Simulation summary

compound, system, functional, result
Bi2 adsorbed on single-layer 1T-PtSe2, minimum-energy surface-parallel geometry, r2SCAN+rVV10, "minimum Bi-Bi interatomic distance in the cluster 2.76 Å; nearest-neighbor distance to a surface Se atom 2.78 Å; Bader charge transfer from the cluster to the support (positive when the cluster loses electrons) 0.41 e; Hirshfeld net spin population N↑ − N↓ of the cluster 0.0 μB; binding energy of the cluster to the surface, relative to the free cluster in the same frozen geometry (positive if bound) 0.69 eV"
"second transition state in the aqueous cleavage of the In-O bond of In(OH)2(H2O)-OZn(OH)(H2O)2 (a cluster model of an oxide of In, Ga, Zn or Sn, such as IGZO or ITO) by H3PO4", "3 further explicit waters, etchant at 1 mol/L, a path on which the metal first binds the new group; at this point: In-O breaks and H transfer", B3LYP-D4/C-PCM, r(In–O_leaving) 2.374 Å; magnitude of the imaginary frequency ν‡ 755 cm-1